DFT results

## CdMg4Se2Te3 in C2/m, at 1.5 GPa
r2SCAN meta-GGA results
unit cell dimension a: 13.57 Å
lattice parameter b: 4.081 Å
lattice parameter c: 10.02 Å
density ρ: 5.202 g cm⁻³
mean NN distance: 2.752 Å
⟨d⟩ from the Mg site to its 6 NNs: 2.876 Å

## Ba3As2Bi in P-62m
r2SCAN meta-GGA results
effective mass of electrons: 0.31 m0

## monoclinic CHf3N2 in C2/m, C2/m-type order, 44% pairs of dissimilar atoms
PET-OMat-S (machine-learned potential) results
atomic volume: 12.0 Å³/atom

## orthorhombic Au3In2Pd3 in Pmmm
HSE06 hybrid DFT results
remark: doubtful: the k-mesh, or the interpolation on it, may be too coarse
near-Fermi-level density of states (DOS, window half-width ≈ 0.2 eV): 0.222 states/eV per atom

## hexagonal Ca2In in P-62m
BEEF-vdW results
remark: doubtful
near-Fermi-level density of states (DOS, window half-width ≈ 0.2 eV): 0.623 states/eV per atom

## tetragonal AuGe3Sr in I4mm
PET-OMAD-S (machine-learned potential) results
C44: 28.89 GPa
Poisson's ratio (Voigt–Reuss–Hill average): 0.349
longitudinal wave speed c_L in a polycrystal: 3.580 km s⁻¹
shear sound speed (polycrystalline): 1.725 km s⁻¹
Debye temperature Θ_D from the average sound velocity: 208.5 K

## tetragonal Ga5Mn2Sc in I4/mmm, ferromagnetic configuration
rev-vdW-DF2 results
magnetic moment per atom: 0.54 μB/atom

## rhombohedral CaO4Pu in R-3m
PET-OMat-S (machine-learned potential) results
K_0: 128 GPa

## hexagonal S2Zr in P63mc, -0.5% equibiaxial strain in (0001)
MACE-MPA-0+D3(BJ) (machine-learned potential) results
strain energy per atom: 0.609 meV atom⁻¹
average in-plane stress (tensile positive): -0.886 GPa

## rhombohedral F6InTl in R-3, in the TlGaF6 lattice
SevenNet-0 (machine-learned potential) results
polycrystalline shear modulus in the Voigt-Reuss-Hill approximation: 13.02 GPa
Young's modulus E in the Hill approximation: 34.43 GPa
C11: 48.39 GPa
C12: 13.72 GPa
C13: 33.80 GPa
C33: 47.87 GPa

## rhombohedral ordered Ba0.5Sr0.5TlI3 in R3, +1.5% [0001] uniaxial strain
r2SCAN meta-GGA results
atomic volume: 50.5 Å³/atom

## tetragonal CoPtTi6 in I4/mmm, +2% equibiaxial strain in (001)
MACE-MPA-0 (machine-learned potential) results
atomic volume: 16.0 Å³/atom